Computed values

Mn3Al3SiGe2 (Amm2) / PBEsol (remark: doubtful) / directionally averaged hole effective mass (harmonic mean) 1.012 mₑ
TaNiCu2 (Pmmn) / PBEsol / formation energy from the elements -0.1 eV per atom
LaScH2ClI3 (P3m1) / rVV10 / lowest optical phonon frequency at Γ (imaginary shown as negative) 12.25 cm⁻¹
BaAt2 (P-3m1) / r2SCAN+D3(BJ) (remark: doubtful) / CBM effective mass 0.26 mₑ